Calculations on Hg2Be3S4Se (I-4m2) with DFT-PBEsol yield a directionally averaged hole effective mass (harmonic mean) of 0.334 m_0, a shear modulus (VRH average) of 35.00 GPa, a Young's modulus (Voigt–Reuss–Hill average) of 91.16 GPa, an elastic constant C11 of 125.8 GPa and an elastic constant C12 of 35.07 GPa.
With BEEF-vdW, we obtain for Ru4NiCu3Al8 (Amm2) (+1% biaxial strain in the (010) plane, other dimensions held) a density of states within about 0.4 eV of the Fermi energy of 0.349 states/eV per atom.
Calculations on the barium silver copper antimonide BaAgCuSb2 (P4/nmm) with DFT (r2SCAN) yield a lattice constant a of 4.772 Å, a lattice constant c of 11.08 Å, a mass per unit volume of 7.272 g/cm3 and a mean NN distance of 2.883 Å.
Calculations on the Au-Ag-In compound AuAgIn2 (P3m1) (at p = 2 GPa) with DFT-PBEsol yield a calculated E_gap of 0.00 eV.
Calculations on the zinc tin oxide ZnSn3O4 (I4mm) with r2SCAN+D3(BJ) yield a directionally averaged hole effective mass (harmonic mean) of 1.010 m_0.
Calculations on the Pd-Ni-Ag compound Pd9NiAg2 (P4/mmm) with DFT-PBEsol yield a V/N of 14.5 Å³/atom.
Calculations on the Mn-Fe-Pt-Pd compound MnFe2PtPd2 (P2/m) (same cell size and shape as MnFe2PtNi2) with DFT-PBEsol yield a mean NN distance of 2.523 Å and an average Pd-site bond length (12 nearest neighbors) of 2.561 Å.
With RS-DDH, we obtain for GeAt2 (P6_3mc) (same cell size and shape as SnAt2) a calculated lowest direct bandgap of 2.113 eV.